PBEsol+DMFT gives cubic SrNbO₃ (+1.6% biaxial strain in the (111) plane, other dimensions held) a largest paramagnetic-state d-shell local moment at long times of 0.188 μ_B, a largest instantaneous d-shell moment m_inst of 1.497 μ_B and a quasiparticle mass enhancement of 1.241.

PBEsol+DMFT predicts that MoGa₁₂ [Im-3] has a largest paramagnetic-state d-shell local moment at long times of 0.087 μ_B, a largest instantaneous d-shell moment m_inst of 1.748 μ_B and a quasiparticle mass enhancement of 1.025.

PBEsol+DMFT gives MnFe₂Ga [P4/mmm] a largest paramagnetic-state d-shell local moment at long times of 2.366 μ_B and a largest instantaneous d-shell moment m_inst of 2.882 μ_B.

PBEsol+DMFT gives Rh8Ir [I4/mmm] (at 4 GPa) a largest paramagnetic-state d-shell local moment at long times of 0.111 μ_B, a largest instantaneous d-shell moment m_inst of 1.316 μ_B and a quasiparticle mass enhancement of 1.182.

PBEsol+DMFT gives NbCrN [P4/nmm] (+0.8% biaxial strain in the (100) plane) a largest paramagnetic-state d-shell local moment at long times of 0.127 μ_B, a largest instantaneous d-shell moment m_inst of 1.919 μ_B and a quasiparticle mass enhancement of 1.225.

PBEsol+DMFT predicts that Ti₂Sn [P6₃/mmc] has a largest paramagnetic-state d-shell local moment at long times of 0.233 μ_B, a largest instantaneous d-shell moment m_inst of 1.693 μ_B and a quasiparticle mass enhancement of 1.267.

PBEsol+DMFT predicts that HfNb₃O₈ [R-3m] (-1% biaxial strain in the (0001) plane) has a largest paramagnetic-state d-shell local moment at long times of 0.893 μ_B and a largest instantaneous d-shell moment m_inst of 1.491 μ_B.

PBEsol+DMFT predicts that Ni5AlSe2 [I4/mmm] has a largest paramagnetic-state d-shell local moment at long times of 0.073 μ_B, a largest instantaneous d-shell moment m_inst of 1.020 μ_B and a quasiparticle mass enhancement of 1.380.